Computed values

Within HSE06 hybrid DFT, monoclinic LaVO4 (P2_1/c, monoclinic) is found to have an E_form of -3.14 eV atom⁻¹. Within DFT-LDA, orthorhombic Pt3Sn2 (Pnma, orthorhombic) (remark: doubtful: it includes the strain energy of another functional's geometry) is found to have an E_form of -0.38 eV atom⁻¹. HfVO4 (Pmc21) was studied in DFT (PBEsol), where its E_form equals -2.78 eV atom⁻¹. orthorhombic VIr was studied in PET-OMat-S (machine-learned potential), where its E_form equals -0.52 eV atom⁻¹. Within r2SCAN meta-GGA, orthorhombic La5Ga2 (Ibam, orthorhombic) is found to have an E_form of -0.40 eV atom⁻¹. cubic Cr12PdRh3 (Fm-3, cubic) was studied in r2SCAN meta-GGA, where its E_form equals 0.35 eV atom⁻¹. orthorhombic Au3In3Sn2 (Pmm2, orthorhombic) was studied in PET-MAD-S 1.6 (machine-learned potential), where its E_form equals 0.03 eV atom⁻¹. Within optB88-vdW, trigonal TiNbCAs (P-3m1, trigonal) (remark: doubtful: it includes the strain energy of another functional's geometry) is found to have an E_form of -0.87 eV atom⁻¹. Within WC, orthorhombic BaPtNiAl5 (Imm2, orthorhombic) (remark: doubtful: it includes the strain energy of another functional's geometry) is found to have an E_form of -0.65 eV atom⁻¹. orthorhombic PbCdSn2Te4 (Pmmm, orthorhombic) was studied in DFT-LDA (remark: doubtful: it includes the strain energy of another functional's geometry), where its E_form equals -0.28 eV atom⁻¹. Within mBEEF, tetragonal Sc5Ru4In (P4/mmm, tetragonal) (remark: doubtful: it includes the strain energy of another functional's geometry) is found to have an E_form of -0.62 eV atom⁻¹. Within TM, orthorhombic Al2GeO5 (Cmcm, orthorhombic) (remark: doubtful: it includes the strain energy of another functional's geometry) is found to have an E_form of -2.59 eV atom⁻¹. Within r2SCAN+SOC, SrPdCuGe2 (I-4m2) (remark: doubtful: it includes the strain energy of another functional's geometry) is found to have an E_form of -0.55 eV atom⁻¹. A two-dimensional crystal of monoclinic AgCuS6 (C2/m, monoclinic) (1 layer) was studied in TM (remark: doubtful: it includes the strain energy of another functional's geometry), where its E_form equals 0.03 eV atom⁻¹. Within r2SCAN+SOC, tetragonal PtCuGa4 (P4/mmm, tetragonal) (remark: doubtful: it includes the strain energy of another functional's geometry) is found to have an E_form of -0.36 eV atom⁻¹. Within TM, monoclinic Ba2Ca2Cd2AsPBi2 (Cm, monoclinic) (remark: doubtful: it includes the strain energy of another functional's geometry) is found to have an E_form of -0.86 eV atom⁻¹. orthorhombic CsPbI2Br (Cmc2_1, orthorhombic) was studied in rSCAN (remark: doubtful: it includes the strain energy of another functional's geometry), where its E_form equals -1.39 eV atom⁻¹. monoclinic SrPbHf2O6 (Cm, monoclinic) was studied in SevenNet-l3i5 (machine-learned potential), where its E_form equals -2.87 eV atom⁻¹. Within r2SCAN-L, BaBrI (P-62m) is found to have an E_form of -2.40 eV atom⁻¹. Within PET-MAD-S 1.6 (machine-learned potential), tetragonal Pd7InSb2 (I4/mmm, tetragonal) is found to have an E_form of -0.47 eV atom⁻¹. orthorhombic Ag2SiTe3 (Imm2, orthorhombic) was studied in DFT-LDA, where its E_form equals 0.01 eV atom⁻¹. monoclinic HfZrTiPd2Ni2As4 (Pm, monoclinic) was studied in r2SCAN meta-GGA, where its E_form equals -0.85 eV atom⁻¹. Within PET-OMAD-S (machine-learned potential), Cu4GaTe5 (R3m) is found to have an E_form of -0.03 eV atom⁻¹. Within SevenNet-0 (machine-learned potential), MgCu3S2Te2 (C2) is found to have an E_form of -0.36 eV atom⁻¹. cubic Cu4InSb (F-43m, cubic) was studied in r2SCAN meta-GGA, where its E_form equals 0.09 eV atom⁻¹. Within DFT (PBEsol), Pt8Ni (I4/mmm) is found to have an E_form of -0.02 eV atom⁻¹. tetragonal Mg2HgZn2Se5 (I-4m2, tetragonal) was studied in DFT (PBEsol), where its E_form equals -0.78 eV atom⁻¹. tetragonal Al2SnTe (I-42d, tetragonal) was studied in MS2 (remark: doubtful: it includes the strain energy of another functional's geometry), where its E_form equals -0.15 eV atom⁻¹. trigonal Sc3In2Al3N8 (P3m1, trigonal) was studied in r2SCAN+SOC, where its E_form equals -1.25 eV atom⁻¹. cubic MoCr (Pm-3m, cubic) was studied in MS-PBEl (remark: doubtful: it includes the strain energy of another functional's geometry), where its E_form equals 0.11 eV atom⁻¹. Within PET-MAD-S 1.6 (machine-learned potential), tetragonal GaP (P4_2/mnm, tetragonal) is found to have an E_form of -0.43 eV atom⁻¹. When GaP (sphalerite, F-43m) is measured, the formation enthalpy is -24.8 kcal/mol (298 K, from cell with red phosphorus, emf). Within rMS-RPBEl, Ba2Zn3In4Sn (P-4m2) (remark: doubtful: it includes the strain energy of another functional's geometry) is found to have an E_form of -0.36 eV atom⁻¹.